Calculated properties

Al2PSb (space group R3m), (11-20) surface, 6.2 Å film by HSE06 hybrid DFT -> E_vac − E_VBM 5.48 eV